Computed values

Task: estimate the r2SCAN result for W in place of an interfacial Ni atom in the NiAl(110)/Ru(0001) coincidence cell (area per solute 0.93 nm², surface cell ratio 8:15, relative rotation 30°, residual Ru strain -0.2% / -2.2%) (remark: not checked against measurements; an idealized interface, with no sites tried inside the Ru; the conductor would break within itself first).
Answer: surface segregation energy (bulk NiAl substitutional site → Ru fracture face, negative if segregation is favored) 0.20 eV